Calculated properties

At the r2SCAN-D4//ωB97X-D3(BJ) level, the reactant complex of the gas-phase oxidative addition Ru(dmbd)(CO)2 + PH3 → RuH(dmbd)(PH2)(CO)2 (singlet; dmbd: 2,3-dimethylbutadiene) (remark: not checked against measurements) shows a 298 K enthalpy referenced to the isolated reactants of -157.7 kJ/mol.
According to HSE06-D3(BJ)//r2SCAN+rVV10 with a ωB97M-V cluster correction, the reaction Ga(CH3)3(g) + H* → Ga(CH3)2* + CH4(g) (exchange with a surface group; the two bonds swap partners) at a surface Ge atom next to Ge on H:Si(001)-2×1 (simulation box cross-sectional area: 2.36 nm2) (remark: not checked against measurements) has a pre-reaction adsorption energy (negative = energetically favorable) of -0.48 eV, a reaction energy from separated reactants to separated products of -1.14 eV, a relative energy of the adsorbed product state before desorption (separated reactants = 0) of -1.34 eV and a desorption energy of the gas-phase product of 0.20 eV.
At the DD-RSH-CAM level, an In dopant on a Pb site (InPb) in rock-salt PbSe shows a r_min(In–Se), charge state q = +1 of 2.78 Å and an off-center distance of the In dopant, charge state +1 of 0.02 Å.
According to HISS, a Sb dopant on an Y site (SbY) in cubic Y2O3 (space group No. 206) (on Y bonded to 6 O at 2.28 Å on average, magnetization 1 μB per cell at charge -1 and 0 μB per cell at charge -2) (remark: one charge is never the lowest (negative U); such values missed their lab check) has a Franck–Condon shift d_FC in charge state -1, from the geometry of charge state -2 of 1.12 eV, an electron–phonon coupling strength (Huang–Rhys factor) in charge state -1, from the geometry of charge state -2 of 37, an effective phonon energy ħΩ in charge state -1, along the -1/-2 configuration coordinate of 25 meV, a Franck–Condon shift d_FC in charge state -2, from the geometry of charge state -1 of 1.24 eV, an electron–phonon coupling strength (Huang–Rhys factor) in charge state -2, from the geometry of charge state -1 of 38 and an effective phonon energy ħΩ in charge state -2, along the -1/-2 configuration coordinate of 28 meV.
According to HISS + one-dimensional multiphonon theory with HSE06 coupling, Sn on La's site in hexagonal La2O3 (space group P-3m1) (net spin 0 μB at charge +1 and 1 μB at charge 0, in a metastable form at charge 0) (remark: one charge is never the lowest (negative U); one vibration describes it poorly; from an extrapolated curve; other routes probably dominate; such values missed their lab check badly, and real capture can be far faster) has an electron capture cross section by direct multiphonon emission at room temperature for the defect in charge state +1 of 2.1e-16 cm².
According to harmonic transition-state theory on rev-vdW-DF2, the conversion of Ru(acac)2(CO)2* to co-adsorbed Ru(acac)(CO)2* and acac* on Ru(0001) covered beforehand with 5.0 CH3 per nm² (1.59 nm² cell, acac: acetylacetonate) (remark: this method missed its lab check on clean surfaces' barriers; any barrier to entering the layer is left out; may be too fast, as any rise to the separated fragments isn't counted) has a decadic logarithm of the reactive sticking coefficient at 300 °C in the absence of blocking by the layer of -6.9.
At the hybrid DFT (HSE06) level, the C-Si pair (CO–SiHf) in monoclinic HfO2 (charge -1, spin 1/2, on the O site with 4 Hf at a mean 2.20 Å, about C1 symmetry, nucleus: C with 1 Si at 1.85 Å and 3 Hf at 2.33 to 2.51 Å, part of the defect and with the most spin) (remark: this charge is never the stable one) shows a smallest-magnitude principal value of the ¹³C hyperfine tensor of -11.2 MHz, an intermediate-magnitude principal value of the ¹³C hyperfine tensor of -13.3 MHz, a ¹³C hyperfine principal value A_zz (largest in magnitude) of 167 MHz and a core-polarization correction to the ¹³C Fermi-contact hyperfine coupling of -68.9 MHz.
According to DFT (r2SCAN), the In-N pair (InSn–NO) in cassiterite (SnO2) (charge +4, C1 symmetry, local vibrational mode: the highest of 4, mainly a stretch of O-N) (remark: its lab check passed, but had no case like this) has an ω_harm of 1281 cm⁻¹, a harmonic vibrational frequency with the defect's ¹⁴N replaced by ¹⁵N of 1259 cm⁻¹ and an ω_harm (¹⁶O→¹⁸O, one O at 1.26 Å from defect N) of 1255 cm⁻¹.
At the BEEF-vdW + harmonic transition-state theory on rescaled rev-vdW-DF2 geometries and vibrations level, inward diffusion of B at the Si/Ti-terminated TiSi(210) surface (axes b < c < a, 1.0 B atoms/nm², from its most stable site up to 2.15 Å deep to that 2.15 to 4.3 Å deep) (remark: not checked against measurements; run without spin, though it may be magnetic; a host atom moved far off its site) shows a decimal logarithm of the rate constant k in reciprocal seconds at 200 °C of -18.1, a decimal logarithm of the rate constant k in reciprocal seconds at 300 °C of -12.7 and a decimal logarithm of the rate constant k in reciprocal seconds at 400 °C of -8.9.
At the RPBE//rev-vdW-DF2 level, the reaction Ni(EtCp)2* → Ni(EtCp)* + (EtCp)* on Ni/Si-terminated NiSi(111) precovered with 2.6 N(CH3)2 per nm² (slab area 1.54 × 10⁻¹⁴ cm² per cell) (remark: a lower path may have been missed; only an estimate, as no saddle converged; the reactant is unbound in this method, so this means little) shows a forward barrier E_a,fwd, referenced to the adsorbed reactant of 1.37 eV.
At the binary-encounter-Bethe (BEB) theory on G0W0 levels//ωB97X-D3(BJ) level, gaseous AlH2(NiPr2) (name: (diisopropylamido)dihydridoaluminium) (remark: this method missed its lab check) shows a peak total electron-impact ionisation cross-section of 24.0 Å².
At the DD-PBE0 on HSE06 geometries level, the Fe-Zr pair (FeGa–ZrGa) in beta-Ga2O3 (space group No. 12) (q = +1, S = 5/2, 6-fold and 6-fold coordinated Ga sites with mean O–Ga distances of 2.00 and 2.00 Å, approximate C1 symmetry) shows a sum of Fe atomic spin populations of 4.32 electrons, a sum of Ga atomic spin populations of 0.03 electrons, a sum of O atomic spin populations of 0.65 electrons and a sum of Zr atomic spin populations of 0.00 electrons.
At the DD-r2SCAN + one-dimensional multiphonon theory with HSE06 coupling level, the C-Hf pair (CSi–HfSi) in β-Si3N4 (N↑ − N↓ equivalent to 1 μB at q = +1 and 0 μB at q = 0, higher-lying local minimum at q = +1) (remark: from an extrapolated curve; near or past the s-wave limit, so it only shows fast capture; such values missed their lab check badly, and real capture can be far faster) shows a direct non-radiative multiphonon capture cross-section for holes at room temperature, defect initially in charge state 0 of 4.7e-14 cm².
At the r2SCAN+rVV10 level, interstitial hydrogen near the interface between amorphous SiO2 and monolayer MoS2 (0.4 Å into the monolayer MoS2 from interface 2, bonded to 1 O at charge +1, bonded to 1 S at charge -1, Fermi level at the VBM of monolayer MoS2, against H2 molecules) (remark: one site in one model; not converged with the cell's size; not checked against measurements) shows a defect formation energy E_f for q = -1 of 3.10 eV.
At the DD-PBE0 on HSE06 geometries level, a Be dopant on a Si site (BeSi) in 4H-SiC (space group No. 186) (4H polytype, charge -1, spin 1/2, on the hexagonal site of Si, about Cs symmetry, nucleus: C with 1 Be at 1.83 Å and 3 Si at 1.85 to 1.86 Å, 3.21 Å from the atom with the most spin, mean of 2 alike) shows a ¹³C Fermi contact term a of 9.02 MHz, a dipolar part of the ¹³C hyperfine interaction, (A∥ − A_iso)/2 of 5.11 MHz and a net unpaired spin inside the atomic Voronoi polyhedron of 0.046 electrons.
At the DFT (r2SCAN) level, an O atom (bonded to 3 In at 2.05 to 2.06 Å) in a-InZnO (In:Zn = 5:1) (pristine, quenched model 5) (remark: such values missed their lab check; a learned potential made the glass) shows a ¹⁷O QCC (C_Q) of 5.30 MHz and a quadrupolar asymmetry of 0.17.